Calculated properties

| crystal | symmetry | system | theory | remark | classical hole capture barrier at charge -1 from the configuration coordinate diagram [eV] | non-radiative hole-capture barrier by Marcus theory, starting from charge state -1 [eV] |
|---|---|---|---|---|---|---|
| HfZrO<sub>4</sub> | Pc, No. 7 | Al-for-Hf substitution, net spin 1 μB at charge 0 and 0 μB at charge -1 | HISS | the same atoms are lower as another defect; the host also self-traps holes; such barriers missed their lab check, and real ones can be far lower | 0.00 | 0.00 |